MgMn2C [R3m, rhombohedral] was studied in SevenNet-0 (machine-learned potential), where its elastic constant C44 equals 50.09 GPa, its ν (Hill average) equals 0.373, its speed of sound (longitudinal, polycrystalline) equals 6.854 km s⁻¹, its transverse sound velocity v_t of the polycrystalline aggregate equals 3.083 km s⁻¹ and its Debye temperature (elastic) equals 453.9 K.
Within MACE-MPA-0 (machine-learned potential), NiCo6In [P4/mmm, tetragonal] is found to have an elastic constant C44 of 104.6 GPa, a ν (Hill average) of 0.312, a speed of sound (longitudinal, polycrystalline) of 5.440 km s⁻¹, a transverse sound velocity v_t of the polycrystalline aggregate of 2.843 km s⁻¹ and a Debye temperature (elastic) of 412.5 K.
CaPtPdGe2 [I-4m2, tetragonal] was studied in PET-OMat-S (machine-learned potential), where its elastic constant C44 equals 28.49 GPa, its ν (Hill average) equals 0.404, its speed of sound (longitudinal, polycrystalline) equals 3.666 km s⁻¹, its transverse sound velocity v_t of the polycrystalline aggregate equals 1.474 km s⁻¹ and its Debye temperature (elastic) equals 185.1 K.
YPt2Al [P63/mmc, hexagonal] was studied in PET-MAD-S 1.6 (machine-learned potential), where its elastic constant C44 equals 53.80 GPa, its ν (Hill average) equals 0.300, its speed of sound (longitudinal, polycrystalline) equals 4.127 km s⁻¹, its transverse sound velocity v_t of the polycrystalline aggregate equals 2.204 km s⁻¹ and its Debye temperature (elastic) equals 275.7 K.
TaTi5Fe4Cu2 [I4/mmm] was studied in EAM (force field), where its elastic constant C44 equals 90.39 GPa, its ν (Hill average) equals 0.340, its speed of sound (longitudinal, polycrystalline) equals 5.221 km s⁻¹, its transverse sound velocity v_t of the polycrystalline aggregate equals 2.569 km s⁻¹ and its Debye temperature (elastic) equals 354.7 K.
Mg4In3Sn [P4/mmm, tetragonal] was studied in PET-OMat-S (machine-learned potential), where its elastic constant C44 equals 6.77 GPa, its ν (Hill average) equals 0.390, its speed of sound (longitudinal, polycrystalline) equals 3.360 km s⁻¹, its transverse sound velocity v_t of the polycrystalline aggregate equals 1.425 km s⁻¹ and its Debye temperature (elastic) equals 167.0 K.
AgCu8 [I4/mmm, tetragonal] was studied in PET-OMat-S (machine-learned potential), where its elastic constant C44 equals 67.44 GPa, its ν (Hill average) equals 0.361, its speed of sound (longitudinal, polycrystalline) equals 4.548 km s⁻¹, its transverse sound velocity v_t of the polycrystalline aggregate equals 2.121 km s⁻¹ and its Debye temperature (elastic) equals 306.4 K.
Within PET-OMat-S (machine-learned potential), Nb2Mn [P-3m1, trigonal] is found to have an elastic constant C44 of 75.18 GPa, a ν (Hill average) of 0.359, a speed of sound (longitudinal, polycrystalline) of 5.610 km s⁻¹, a transverse sound velocity v_t of the polycrystalline aggregate of 2.630 km s⁻¹ and a Debye temperature (elastic) of 351.4 K.
MgRh2Zn3Si2 [P3m1, trigonal] was studied in PET-OMat-S (machine-learned potential), where its elastic constant C44 equals 57.52 GPa, its ν (Hill average) equals 0.267, its speed of sound (longitudinal, polycrystalline) equals 5.541 km s⁻¹, its transverse sound velocity v_t of the polycrystalline aggregate equals 3.123 km s⁻¹ and its Debye temperature (elastic) equals 416.4 K.
Within GGA-PBEsol, Ga4AlAsN6 [R3, rhombohedral] (remark: doubtful: the cell is unstable against strain in DFT) is found to have an elastic constant C44 of 67.24 GPa, a ν (Hill average) of 0.362, a speed of sound (longitudinal, polycrystalline) of 6.610 km s⁻¹, a transverse sound velocity v_t of the polycrystalline aggregate of 3.070 km s⁻¹ and a Debye temperature (elastic) of 452.6 K.
Within MACE-MPA-0 (machine-learned potential), Cs2SnCl4I2 [I4/mmm, tetragonal] is found to have an elastic constant C44 of 5.71 GPa, a ν (Hill average) of 0.257, a speed of sound (longitudinal, polycrystalline) of 1.968 km s⁻¹, a transverse sound velocity v_t of the polycrystalline aggregate of 1.125 km s⁻¹ and a Debye temperature (elastic) of 109.6 K.
D1a WNi4 was studied in PET-OMat-S (machine-learned potential), where its elastic constant C44 equals 134.6 GPa, its ν (Hill average) equals 0.322, its speed of sound (longitudinal, polycrystalline) equals 5.358 km s⁻¹, its transverse sound velocity v_t of the polycrystalline aggregate equals 2.748 km s⁻¹ and its Debye temperature (elastic) equals 404.1 K.
HfV2N [P4/nmm, tetragonal] was studied in PET-OMAD-S (machine-learned potential), where its elastic constant C44 equals 33.69 GPa, its ν (Hill average) equals 0.343, its speed of sound (longitudinal, polycrystalline) equals 5.579 km s⁻¹, its transverse sound velocity v_t of the polycrystalline aggregate equals 2.727 km s⁻¹ and its Debye temperature (elastic) equals 393.3 K.
TlGa2 [I4/mmm, tetragonal] was studied in r²SCAN, where its elastic constant C44 equals 0.00 GPa.
Within PET-OMat-S (machine-learned potential), Cs2MgCdP2 [P-4m2, tetragonal] is found to have an elastic constant C44 of 10.34 GPa, a ν (Hill average) of 0.221, a speed of sound (longitudinal, polycrystalline) of 3.161 km s⁻¹, a transverse sound velocity v_t of the polycrystalline aggregate of 1.891 km s⁻¹ and a Debye temperature (elastic) of 199.4 K.
Within PET-OMat-S (machine-learned potential), NbCr3Al2C2 [P3m1, trigonal] is found to have an elastic constant C44 of 118.7 GPa, a ν (Hill average) of 0.227, a speed of sound (longitudinal, polycrystalline) of 7.291 km s⁻¹, a transverse sound velocity v_t of the polycrystalline aggregate of 4.335 km s⁻¹ and a Debye temperature (elastic) of 621.6 K.
Within PET-OMat-S (machine-learned potential), VRuGa [P63/mmc, hexagonal] (on the lattice of VNiGa) is found to have an elastic constant C44 of 5.48 GPa, a ν (Hill average) of 0.433, a speed of sound (longitudinal, polycrystalline) of 5.990 km s⁻¹, a transverse sound velocity v_t of the polycrystalline aggregate of 2.058 km s⁻¹ and a Debye temperature (elastic) of 297.9 K.
InGa3Al2N6 [R3, rhombohedral] was studied in PET-OMat-S (machine-learned potential), where its elastic constant C44 equals 89.89 GPa, its ν (Hill average) equals 0.243, its Vickers hardness (empirical model) equals 15.41 GPa, its speed of sound (longitudinal, polycrystalline) equals 7.513 km s⁻¹, its transverse sound velocity v_t of the polycrystalline aggregate equals 4.375 km s⁻¹ and its Debye temperature (elastic) equals 631.4 K.
Within MACE-MPA-0 (machine-learned potential), MgAl2GeO6 [R3] is found to have an elastic constant C44 of 105.1 GPa, a ν (Hill average) of 0.254, a speed of sound (longitudinal, polycrystalline) of 8.991 km s⁻¹, a transverse sound velocity v_t of the polycrystalline aggregate of 5.161 km s⁻¹ and a Debye temperature (elastic) of 810.5 K.
Mg6NiGa2 [P-62m, hexagonal] was studied in SevenNet-l3i5 (machine-learned potential), where its elastic constant C44 equals 18.34 GPa, its ν (Hill average) equals 0.360, its speed of sound (longitudinal, polycrystalline) equals 4.649 km s⁻¹, its transverse sound velocity v_t of the polycrystalline aggregate equals 2.177 km s⁻¹ and its Debye temperature (elastic) equals 273.7 K.
Within r²SCAN, Ga7PAs4Sb2 [R3m, rhombohedral] (on the lattice of In7PAs4Sb2) is found to have an elastic constant C44 of 27.25 GPa, a ν (Hill average) of 0.005, a speed of sound (longitudinal, polycrystalline) of 3.643 km s⁻¹, a transverse sound velocity v_t of the polycrystalline aggregate of 2.570 km s⁻¹ and a Debye temperature (elastic) of 267.2 K.
Within MACE-MPA-0 (machine-learned potential), Ir2Pt3Ni2 [R3m, rhombohedral] is found to have an elastic constant C44 of 78.96 GPa, a ν (Hill average) of 0.333, a speed of sound (longitudinal, polycrystalline) of 4.703 km s⁻¹, a transverse sound velocity v_t of the polycrystalline aggregate of 2.355 km s⁻¹ and a Debye temperature (elastic) of 325.2 K.
Within SevenNet-l3i5 (machine-learned potential), RbKNaSb [P63mc, hexagonal] is found to have an elastic constant C44 of 6.92 GPa, a ν (Hill average) of 0.276, a speed of sound (longitudinal, polycrystalline) of 2.880 km s⁻¹, a transverse sound velocity v_t of the polycrystalline aggregate of 1.603 km s⁻¹ and a Debye temperature (elastic) of 155.2 K.
Within PET-OMat-S+D3(BJ) (machine-learned potential), In3GaN4 [I-42m] is found to have an elastic constant C44 of 92.52 GPa, a ν (Hill average) of 0.293, a Vickers hardness (empirical model) of 9.872 GPa, a speed of sound (longitudinal, polycrystalline) of 5.778 km s⁻¹, a transverse sound velocity v_t of the polycrystalline aggregate of 3.125 km s⁻¹ and a Debye temperature (elastic) of 425.0 K.
Within PET-OMat-S (machine-learned potential), Lu4SiSe3 [I4/mmm] is found to have an elastic constant C44 of 26.47 GPa, a ν (Hill average) of 0.261, a speed of sound (longitudinal, polycrystalline) of 3.925 km s⁻¹, a transverse sound velocity v_t of the polycrystalline aggregate of 2.233 km s⁻¹ and a Debye temperature (elastic) of 260.9 K.
Within MACE-MPA-0 (machine-learned potential), Zr2AlB [R-3m, rhombohedral] is found to have an elastic constant C44 of 62.65 GPa, a ν (Hill average) of 0.320, a speed of sound (longitudinal, polycrystalline) of 5.730 km s⁻¹, a transverse sound velocity v_t of the polycrystalline aggregate of 2.950 km s⁻¹ and a Debye temperature (elastic) of 375.6 K.
Within MACE-MPA-0 (machine-learned potential), FeSn4 [P4/mcc] is found to have an elastic constant C44 of 18.24 GPa, a ν (Hill average) of 0.360, a speed of sound (longitudinal, polycrystalline) of 2.754 km s⁻¹, a transverse sound velocity v_t of the polycrystalline aggregate of 1.290 km s⁻¹ and a Debye temperature (elastic) of 151.0 K.
Within MACE-MPA-0 (machine-learned potential), Zr2WAu [P4/mmm] is found to have an elastic constant C44 of 51.04 GPa, a ν (Hill average) of 0.318, a speed of sound (longitudinal, polycrystalline) of 4.013 km s⁻¹, a transverse sound velocity v_t of the polycrystalline aggregate of 2.072 km s⁻¹ and a Debye temperature (elastic) of 257.4 K.
Within PET-OMat-S (machine-learned potential), CoIn2Ni2 [I4mm, tetragonal] is found to have an elastic constant C44 of 67.47 GPa and a ν (Hill average) of 0.366.
Cs3TaSeTe3 [R3m, rhombohedral] was studied in r²SCAN, where its elastic constant C44 equals 4.87 GPa.
Within PET-OMat-S (machine-learned potential), SrVFeP2 [I-4m2, tetragonal] is found to have an elastic constant C44 of 44.59 GPa, a ν (Hill average) of 0.266, a speed of sound (longitudinal, polycrystalline) of 5.137 km s⁻¹, a transverse sound velocity v_t of the polycrystalline aggregate of 2.902 km s⁻¹ and a Debye temperature (elastic) of 367.8 K.
Within PET-OMat-S (machine-learned potential), LaPd5Al4 [P4/mmm, tetragonal] is found to have an elastic constant C44 of 48.03 GPa and a ν (Hill average) of 0.354.